At the r2SCAN meta-GGA level, tetragonal Y₂VO₈P [I4̄m2] shows a G of 56.6 GPa, a Young's modulus of 150 GPa, a Poisson's ratio σ of 0.32, a ρ of 4.23 g/cc, a hydrostatic bulk modulus of 138 GPa and an A^U of 2.8.
According to r2SCAN+rVV10, monoclinic C₆H₁₁N₃O₃ [P2₁] has a G of 6.7 GPa, a Young's modulus of 17.6 GPa, a Poisson's ratio σ of 0.32, a ρ of 1.41 g/cc, a hydrostatic bulk modulus of 15.3 GPa and an A^U of 1.1.